Computed values

With DFT-LDA, we obtain for SbVSe4 [P-6m2] a magnetic moment per atom of 0.14 Bohr magnetons per atom. Calculations on CuZnO2 [P-6m2] with HSE06 hybrid DFT (remark: doubtful) yield a magnetic moment per atom of 0.07 Bohr magnetons per atom. Calculations on murdochite-type Ni6MnO8 with SCAN (remark: not the ground state) yield a magnetic moment per atom of 1.00 Bohr magnetons per atom. Calculations on B20 MnSi [P213] (-2.4% uniaxial strain along [110]) with GGA-PBEsol yield a magnetic moment per atom of 0.44 Bohr magnetons per atom. Experiment gives unstrained MnSi (B20, P213) a saturation moment per atom of 0.2 μB (spontaneous moment per Mn; helimagnetic in zero field). With DFT-LDA, we obtain for BaCaRu2O6 [Imm2] a magnetic moment per atom of 0.12 Bohr magnetons per atom. With PBE+U, we obtain for KCoVO4 [Pnma] a magnetic moment per atom of 0.00 Bohr magnetons per atom. With r2SCAN meta-GGA, we obtain for KNiGeO4 [Cc] a magnetic moment per atom of 0.00 Bohr magnetons per atom. With GGA-PBE, we obtain for MoCo2Al [Fm-3m] ([001] axis strained uniaxially by -3%) a magnetic moment per atom of 0.65 Bohr magnetons per atom. Calculations on CaMnSi [P4/nmm] with r2SCAN meta-GGA yield a magnetic moment per atom of 0.81 Bohr magnetons per atom. With DFT-LDA, we obtain for VNbSe4 [Cmmm] ((001) biaxial strain, ε = -1%) a magnetic moment per atom of 0.00 Bohr magnetons per atom. With GGA-PBEsol, we obtain for NiW2 [Fm-3m] (on the lattice of NiCu2) a magnetic moment per atom of 0.00 Bohr magnetons per atom. With optB86b-vdW, we obtain for Ti6AgAu [I4/mmm] (remark: doubtful) a magnetic moment per atom of 0.10 Bohr magnetons per atom. With GGA-PBEsol, we obtain for Nb2TiVO8 [Cm] ([010] axis strained uniaxially by +0.75%) a magnetic moment per atom of 0.18 Bohr magnetons per atom. With GGA-PBEsol, we obtain for CrTiCN [Pmmm] ([010]–[001] shear strain: +1.5%) a magnetic moment per atom of 0.00 Bohr magnetons per atom. Calculations on CoAg2Cu [P2/m] ((010) biaxial strain, ε = -0.8%) with GGA-PBEsol yield a magnetic moment per atom of 0.39 Bohr magnetons per atom. With GGA-PBEsol, we obtain for Rb3TiF6 [I4/mmm] a magnetic moment per atom of 0.10 Bohr magnetons per atom. Calculations on HgMn6VO12 [P-1] with r2SCAN meta-GGA yield a magnetic moment per atom of 1.25 Bohr magnetons per atom. Calculations on FePtPdNi [Pmmm] ([010] axis strained uniaxially by -1%) with GGA-PBE yield a magnetic moment per atom of 1.18 Bohr magnetons per atom. With GGA-PBE, we obtain for NdSn2Pb [P4/mmm] a magnetic moment per atom of 0.89 Bohr magnetons per atom. With DFT-LDA, we obtain for Mn2AsCl [P4mm] ((001) biaxial strain, ε = -1.2%) a magnetic moment per atom of 0.00 Bohr magnetons per atom. With r2SCAN meta-GGA, we obtain for AlCoPtNi [Pmmm] a magnetic moment per atom of 0.53 Bohr magnetons per atom. With GGA-PBEsol, we obtain for Fe2Co2PdNi3 [Pmm2] (+3% biaxial strain in the (001) plane, other dimensions held) a magnetic moment per atom of 1.41 Bohr magnetons per atom. With GGA-PBE, we obtain for Zr6Fe16GeSi6 [Fm-3m] a magnetic moment per atom of 0.20 Bohr magnetons per atom. With WC, we obtain for TiZr2Se6 [Immm] a magnetic moment per atom of 0.07 Bohr magnetons per atom. With DFT-LDA, we obtain for thallium manganese fluoride [Pm-3m] ([001] axis strained uniaxially by +1.5%) a magnetic moment per atom of 0.00 Bohr magnetons per atom. With DFT-LDA, we obtain for FeIn2TiO6 [P-6m2] a magnetic moment per atom of 0.23 Bohr magnetons per atom. Calculations on AgCoPdSn [Pm] with vdW-DF-cx yield a magnetic moment per atom of 0.34 Bohr magnetons per atom. With WC, we obtain for Co3Ag [Imm2] (+4.5% shear strain between [001] and [010]) a magnetic moment per atom of 1.24 Bohr magnetons per atom. With DFT-LDA, we obtain for CaZrMn2Co2 [Imm2] (+2% biaxial strain in (001), no Poisson relaxation) a magnetic moment per atom of 0.74 Bohr magnetons per atom. Calculations on CrFe2Al3 [R32] with GGA-PBE yield a magnetic moment per atom of 0.00 Bohr magnetons per atom. Calculations on La2Mn3AuSi4 [P-4m2] ((001) biaxial strain, ε = +1%) with DFT-LDA (remark: doubtful) yield a magnetic moment per atom of 0.53 Bohr magnetons per atom. With GGA-PBE, we obtain for CoPdGa [Pnma] a magnetic moment per atom of 0.00 Bohr magnetons per atom.